r2SCAN run on B2 LuAu [Pm-3m], (110) surface, 7.4 Å film (remark: doubtful) finished: average DOS within approximately ±0.2 eV of the Fermi level = 0.686 states/eV per atom
PBEsol run on beta-tin nitride(0001) surface, d_slab = 8.6 Å (remark: doubtful: the gap is so narrow that the bands may be crossed or inverted) finished: calculated minimum direct band gap = 0.051 eV [lab value: bulk Sn3N4 (γ, spinel, Fd-3m): band gap = 1.55 eV]
PBEsol run on MnZnO3 [R32] finished: lattice constant a = 4.999 angstrom, lattice parameter c = 13.24 angstrom
PBE run on Ca2Si3C [R32] finished: average DOS within approximately ±0.4 eV of the Fermi level = 0.290 states/eV per atom
MS2 run on MgHg2N2 [P-3m1], neutral mercury monovacancy (V_{Hg}), 35-atom supercell, elemental reference states (remark: doubtful: it includes the strain energy of another functional's geometry) finished: formation enthalpy = 1.2 eV
PBEsol run on Heusler MnNi2Si, neutral silicon monovacancy (V_{Si}), supercell size: 32 atoms finished: average outward relaxation of the first-neighbor shell around the defect = 0.002 angstrom, largest atomic shift in the host crystal = 0.032 angstrom
PBE run on yttrium orthoaluminate (YAlO3) [R32], neutral yttrium monovacancy (V_{Y}), supercell size: 40 atoms finished: net spin magnetic moment per cell = 3 μ_B, highest spin magnetic moment among all atomic sites = 0.377 μ_B
PBEsol run on Ge2Si3 [Cm], In substituting for Si (site 3 of 6), 1 in 18 finished: calculated largest E_g near the Fermi energy = 0.446 eV, calculated energy gap between occupied and unoccupied states = 0.000 eV